Computed values

With r²SCAN+rVV10, we obtain for Sc5SiTe4 (R-3m, rhombohedral) an energy of formation of -1.3 eV per atom.
Calculations on RuSi26C27 (F-43m, cubic) with r²SCAN yield an energy of formation of -0.2 eV per atom.